HfO2 in the tetragonal P42/nmc phase with 6.25% anion-site N substitution and compensating vacancies on 3.12% of the O sites, stress-free, Hf32O58N4 cell by HSE06 (remark: not checked against measurements; the tetragonal cell is distorted, and is tetragonal only on average) => computed band gap (counting any defect levels) 5.3 eV
anatase TiO2:Be,H (1 Be replacing Ti, 2 interstitial H, 8-formula-unit cell), lowest arrangement found, stress-free, space group P1 by HSE06 on r²SCAN+rVV10 geometries (remark: not checked against measurements) => computed band gap 3.9 eV
wurtzite-type Al0.75Sc0.25N with charge-balanced vacancy concentrations of 4.17% on the cation sublattice and 4.17% on the N sublattice, stress-free, one quasi-random Al34Sc12N46 cell by LDA (remark: the same calculation in HSE06 missed its lab check) => computed band gap (counting any defect levels) 1.7 eV
Al,Ce-codoped polar orthorhombic (Pca2_1) ZrO2 with Al on 6.25% and Ce on 3.12% of the cation sites and compensating vacancies on 1.56% of the O sites, stress-free, one quasi-random Zr29Al2CeO63 cell, uniform polarization reversal with the polar and spacer layers swapping roles by HSE06 on r²SCAN+rVV10 geometries => computed band gap (at the transition state) 3.5 eV
wurtzite-type ZnO with calcium substituted on 8.33% of the cation sites, (0001) film at +1% biaxial strain, one quasi-random Zn44Ca4O48 cell by LDA (remark: the same calculation in HSE06 missed its lab check) => computed band gap (counting any defect levels) 1.1 eV
wurtzite AlN with Zn on 6.25% of the cation sites and Mo on 2.08% of the cation sites, stress-free, one quasi-random Al44Zn3MoN48 cell by HSE06 (remark: this method missed its lab check) => computed band gap (counting any defect levels) 2.3 eV
wurtzite-type Al0.67Sc0.33N with yttrium substituted on 8.33% of the cation sites, (0001) film at +3% biaxial strain, one quasi-random Al28Sc16Y4N48 cell, lowest unconstrained path found for polarization reversal in 48 formula units by HSE06 on r²SCAN+rVV10 geometries => computed band gap (at the transition state) 3.0 eV
polar orthorhombic (Pca21) Hf0.5Zr0.5O2 with Ca on 3.12% of the cation sites and compensating vacancies on 1.56% of the O sites, clamped to the polar phase's (001) plane at +2% biaxial strain, in its own lowest orientation, one quasi-random Zr16Hf15CaO63 cell by HSE06 on r²SCAN+rVV10 geometries (remark: not checked against measurements) => computed band gap (counting any defect levels) 5.1 eV
monoclinic (P21/c) HfO2 with Ga on 9.38% of the cation sites and P on 9.38% of the cation sites, stress-free, one quasi-random Hf26Ga3P3O64 cell by HSE06 (remark: not checked against measurements) => computed band gap (counting any defect levels) 5.5 eV
Gd,Ge-codoped polar orthorhombic (Pca2_1) ZrO2 with Gd on 6.25% and Ge on 3.12% of the cation sites and compensating vacancies on 1.56% of the O sites, stress-free, one quasi-random Zr29Gd2GeO63 cell by r²SCAN+rVV10 (remark: not checked against measurements; 4f levels left out) => computed band gap (counting any defect levels) 4.1 eV
tetragonal (P42/nmc) ZrO2 co-doped with La on 3.12% and Y on 3.12% of the cation sites, with compensating vacancies on 1.56% of the O sites, stress-free, one quasi-random Zr30LaYO63 cell by HSE06 (remark: not checked against measurements) => computed band gap (counting any defect levels) 5.7 eV
2D heterojunction of monolayer WS2 and polar α-In2Se3-structured monolayer Al2Se3, 2×2 on √3×√3 cells, rotated by 30°, the polar layer strained to fit, the polar layer's dipole away from WS2, which lies on its sixfold side by r²SCAN+rVV10 (remark: not checked against measurements) => computed band gap 1.1 eV
TiO2 (rutile), (001) film at -3% biaxial strain, space group P42/mnm by PBEsol (remark: not checked against measurements) => computed band gap 1.9 eV
Ruddlesden-Popper phase Sr3Ti2O7, (001) film at -0.5% biaxial strain, space group I4/mmm by HSE06 on r²SCAN+rVV10 geometries (remark: not checked against measurements) => computed band gap 3.5 eV
Bi:Hf0.5Zr0.5O2 in the antipolar Pbca phase, 12.5 cation% Bi, with compensating V_O on 3.12% of O sites, stress-free, one quasi-random Hf14Zr14Bi4O62 cell by HSE06 on r²SCAN+rVV10 geometries (remark: not checked against measurements) => computed band gap (counting any defect levels) 3.7 eV
polar orthorhombic (Pca21) HfO2 with Al on 6.25% of the cation sites and compensating vacancies on 1.56% of the O sites, (111) film at -1% biaxial strain, one quasi-random Hf30Al2O63 cell by r²SCAN+rVV10 (remark: not checked against measurements) => computed band gap (counting any defect levels) 4.4 eV
indium- and lanthanum-codoped wurtzite AlN, with 8.33% and 8.33% of cation sites occupied, respectively, stress-free, one quasi-random Al40In4La4N48 cell by HSE06 (remark: this method missed its lab check) => computed band gap (counting any defect levels) 3.5 eV
antipolar o-HfO2 (Pbca) with 12.5% of cation sites occupied by Al and 12.5% by Ta, stress-free, one quasi-random Hf24Al4Ta4O64 cell by HSE06 on r²SCAN+rVV10 geometries (remark: not checked against measurements) => computed band gap (counting any defect levels) 5.1 eV
wurtzite GaN with Lu on 8.33% of the cation sites, stress-free, one quasi-random Ga44Lu4N48 cell, lowest unconstrained path found for polarization reversal in 48 formula units by HSE06 on r²SCAN+rVV10 geometries => computed band gap (at the transition state) 3.0 eV
polar orthorhombic (Pca21) ZrO2 with B on 6.25% of the cation sites and compensating vacancies on 1.56% of the O sites, stress-free, one quasi-random Zr30B2O63 cell, uniform polarization reversal with oxygen crossing the cation planes, through Pbcm by HSE06 on r²SCAN+rVV10 geometries => computed band gap (at the transition state) 5.2 eV
180° domain wall on (010) in polar orthorhombic (Pca21) ZrO2, with the tetragonal pattern kept and the polar layers shifted by half a cell, at +2% biaxial strain across the polar axis by r²SCAN+rVV10 (remark: not checked against measurements) => computed band gap (of a single domain, on the supercell's k-mesh) 4.4 eV, computed band gap (with the walls, on the supercell's k-mesh) 4.4 eV, valence band edge relative to a single domain's 0.01 eV, conduction band edge relative to a single domain's 0.01 eV
polar orthorhombic (Pca21) Hf0.5Zr0.5O2 with Er on 6.25% of the cation sites and compensating vacancies on 1.56% of the O sites, (001) film at +2% biaxial strain, one quasi-random Hf15Zr15Er2O63 cell by HSE06 on r²SCAN+rVV10 geometries (remark: not checked against measurements; 4f levels left out) => computed band gap (counting any defect levels) 4.9 eV
Ce-doped monoclinic Hf0.5Zr0.5O2 (P21/c) with 12.5% of cation sites substituted, clamped to the polar phase's (001) plane at +2% biaxial strain, in its own lowest orientation, one quasi-random Hf14Zr14Ce4O64 cell by r²SCAN+rVV10 (remark: not checked against measurements) => computed band gap (counting any defect levels) 2.4 eV
tetragonal ZrO2:La,Ta (P42/nmc, 6.25% La and 6.25% Ta relative to all cations), clamped to the polar phase's (001) plane at 0% biaxial strain, in its own lowest orientation, one quasi-random Zr28La2Ta2O64 cell by HSE06 on r²SCAN+rVV10 geometries (remark: not checked against measurements) => computed band gap (counting any defect levels) 5.5 eV
GaN:Ca (rock salt, 6.25 cation% Ca, 2.08% of N sites vacant for charge compensation), stress-free, one quasi-random Ga45Ca3N47 cell by HSE06 on r²SCAN+rVV10 geometries (remark: this method missed its lab check) => computed band gap (counting any defect levels) 2.3 eV
wurtzite ZnO with Mg on 75% of the cation sites, stress-free, one quasi-random Mg36Zn12O48 cell, lowest unconstrained path found for polarization reversal in 48 formula units by HSE06 on r²SCAN+rVV10 geometries => computed band gap (at the transition state) 4.3 eV
rock salt Al0.67Sc0.33N with In on 2.08% of the cation sites, stress-free, one quasi-random Al31Sc16InN48 cell by HSE06 on r²SCAN+rVV10 geometries (remark: this method missed its lab check) => computed band gap (counting any defect levels) 2.6 eV
P21/c monoclinic phase of ZrO2 with Ca dopants at 3.12% of cation sites and charge-neutralizing O vacancies at 1.56% of sites, clamped to the polar phase's (111) plane at +3% biaxial strain, in its own lowest orientation, one quasi-random Zr31CaO63 cell by HSE06 on r²SCAN+rVV10 geometries (remark: not checked against measurements) => computed band gap (counting any defect levels) 5.1 eV
rutile TiO2 supercell (8 formula units) containing 1 oxygen vacancy and 2 Al substituting for Ti, lowest arrangement found, (101) film at +1% biaxial strain, space group P1 by HSE06 on r²SCAN+rVV10 geometries (remark: not checked against measurements) => computed band gap 3.8 eV
tetragonal (P42/nmc) Hf0.5Zr0.5O2 co-doped with Al on 3.12% and Y on 3.12% of the cation sites, with compensating vacancies on 1.56% of the O sites, stress-free, one quasi-random Hf15Zr15AlYO63 cell by HSE06 (remark: not checked against measurements; the tetragonal cell is distorted, and is tetragonal only on average) => computed band gap (counting any defect levels) 5.8 eV
polar orthorhombic (Pca21) ZrO2 with Mg on 3.12% of the cation sites and compensating vacancies on 1.56% of the O sites, (001) film at -2% biaxial strain, one quasi-random Zr31MgO63 cell, uniform polarization reversal with the polar and spacer layers swapping roles by HSE06 on r²SCAN+rVV10 geometries => computed band gap (at the transition state) 5.3 eV
layered hexagonal GaN with buckling suppressed by constraint, clamped to the wurtzite phase's (0001) plane at -3% biaxial strain by r2SCAN (remark: the same calculation in HSE06 missed its lab check) => computed band gap 2.0 eV